## Al2GaCuRh2Hf3 (Amm2, #38)
DFT-PBEsol results
B_0: 160 GPa

## Hf4Ti2SiGe3 (Amm2)
PET-OMat-S (machine-learned potential) results
B_0: 136 GPa

## CaHf2Ir2 (I4/mmm)
DFT-PBEsol results
B_0: 132 GPa

## Rh2TaHf3 (P4/mmm, #123)
DFT-PBEsol results
B_0: 179 GPa

## Mo3W3Si2 (R32)
DFT-r2SCAN results
B_0: 281 GPa

## UVMoO6 (Cm)
PET-OMat-S (machine-learned potential) results
B_0: 133 GPa

## SnAl2Te (I-42d, #122)
DFT-PBEsol results
B_0: 46 GPa

## InCu2Sb (Pmc2_1, #26)
DFT-r2SCAN results
remark: doubtful: it relaxed to a cell whose proportions differ from the given one's by over 8%
B_0: 62 GPa

## SnNbHf (I4/mmm, #139)
PET-OMat-S (machine-learned potential) results
B_0: 123 GPa

## Hf3CdMg2N6 (P31m, #157)
SevenNet-l3i5 (machine-learned potential) results
B_0: 165 GPa

## AgSb2Te4 (R-3m, #166)
rVV10 results
B_0: 43 GPa

## Zn2Au2LaBa (P-3m1, #164)
MACE-MPA-0 (machine-learned potential) results
B_0: 46 GPa